Simulation summary

HSE06 run on Y4Pb3Si5 (C2, No. 5) finished: DOS near E_F (about ±0.4 eV) = 0.362 states/eV per atom
r2SCAN run on Cs2NiTeO6 (P-3m1, No. 164), at the lattice parameters of Cs2PdTeO6 finished: calculated bandgap energy = 1.34 eV